amorphous SiOₓ (x = 1.5) containing one interstitial Ti atom, charge 0, mean over cells' lowest sites / DFT (r2SCAN) (remark: this method missed its lab check; the glass is a bond-switching model) / minimum interatomic distance to Ti 1.86 Å